compound & space group & theory & ε_s \\
\hline
tetragonal Rb₃VO₄ (rubidium vanadium oxide) & I4̄2m & GGA-PBEsol & 7 \\
rhombohedral Cs1 Sc1 Se1 Te1 & R3m & r2SCAN meta-GGA & 15 \\